DFT results

amorphous In-Ga-Zn-O (In:Ga:Zn = 1:4:1), Ga atom (neighbours O at 1.86, 1.86, 1.96, 1.97 and 1.99 Å; nearest metal Zn at 2.87 Å; 3.83 Å from the defect) at an O vacancy (charge +2; the missing O was bonded to 2 Ga and 1 Zn; nearest metals Ga at 2.2 Å, Zn at 2.5 Å, Ga at 2.9 Å, Ga at 3.0 Å and Ga at 3.2 Å) by r²SCAN ΔSCF (remark: not checked against measurements; a learned potential made the glass; includes a lasting rearrangement of the glass; without the cell's charged background, about 0.2 eV higher per unit of positive charge) → Ga 2p core-level shift (CLS) from the mean Ga binding energy in the pristine film -0.66 eV
amorphous In-Ga-Zn-O (In:Ga:Zn = 2:1:1), Ga atom (neighbours O at 1.82, 1.82 and 1.94 Å; H at 1.63 Å; nearest metal In at 3.10 Å; 1.63 Å from the defect) at an O vacancy holding one H (charge +1; as H on metal; the missing O was bonded to 1 In and 2 Ga; nearest metals Ga at 1.7 Å, Ga at 2.2 Å, In at 2.3 Å, In at 3.0 Å and Zn at 3.4 Å) by r²SCAN ΔSCF (remark: not checked against measurements; a learned potential made the glass; without the cell's charged background, about 0.2 eV higher per unit of positive charge) → Ga 2p core-level shift (CLS) from the mean Ga binding energy in the pristine film -0.05 eV